Calculations on the reaction of GaFI2 with HI to form GaI3 and HF in the gas phase with ωB97X-D3(BJ) yield a reacting Ga-F bond length in reactant 1 of 1.75 angstrom, a Ga-F Mayer BO (reacting bond, reactant 1) of 1.01, an atomic charge of Ga in the first reactant from Hirshfeld population analysis of 0.46 e, a H–I bond length (reacting bond, second reactant) of 1.61 angstrom and a Mayer bond index for the H-I bond that reacts in the second reactant of 0.99.